Calculated properties

According to r2SCAN, monoclinic NaLi3Be2Te4 in Cm has a calculated energy band gap of 2.5 eV.

According to r2SCAN, tetragonal NbCo3Al2 in P4/mmm (under 20 GPa) has a minimum optical phonon frequency ω_min at the Γ point (imaginary modes negative) of 156.3 cm-1.

At the MACE-MPA-0 (machine-learned potential) level, hexagonal Ti4ZnInO2 in P-6m2 shows a Voigt–Reuss–Hill shear modulus of 52.92 GPa, an aggregate Young's modulus Y (VRH) of 141.2 GPa, an elastic modulus C11 of 183.2 GPa, an elastic modulus C12 of 91.16 GPa, an elastic modulus C13 of 133.3 GPa and an elastic modulus C33 of 243.9 GPa.

According to r2SCAN, ZrMoZn4 in F-43m (+0.5% biaxial strain in the (111) plane) has a unit cell dimension a of 7.119 Å, a mass density of 8.259 g/cm³, a mean distance to the closest neighbouring atom of 2.645 Å, a minimum distance from Zn to its nearest neighbors of 2.495 Å, a distance from Zn to its farthest first-shell neighbor of 2.541 Å and an out-of-plane strain normal to (111) of -0.328 %.

According to HISS, In3S2 in C2/m has an electronic density of states near the Fermi level (within about 0.4 eV) of 0.124 states/eV per atom.

At the r2SCAN level, hexagonal Y3NiCu2Al3 in P-62m shows a phonon-limited in-plane resistivity ρab at 300 K of 40.45 μΩ cm, a phonon-limited resistivity along the c axis at 300 K of 27.75 μΩ cm, a λe-ph of 0.441 and a mean free path of electrons at 300 K of 4.285 nm.

According to PBEsol, triclinic Ag2TaNb5O16 in P1 has a static k value of 32.

At the PBEsol level, cubic Fe3PdO in Pm-3m shows a magnetic moment per atom of 1.6 Bohr magnetons per atom.

At the DD-RSH-CAM level, monoclinic MgGeAs2O8 in C2/m (using the MgGeP2O8 cell parameters) shows a calculated lowest direct band-gap energy E_dir of 6.562 eV.

At the mBEEF level, rhombohedral CdAl4P4Te in R3m shows a calculated lowest direct band-gap energy E_dir of 1.415 eV.

At the PBEsol+SOC level, cubic MgY2Ag in Fm-3m shows a calculated energy band gap of 0.0 eV.

According to HSE06, LiC2O2 in C2/m has a minimum distance from O to its nearest neighbors of 1.242 Å and a distance from O to its farthest first-shell neighbor of 1.249 Å.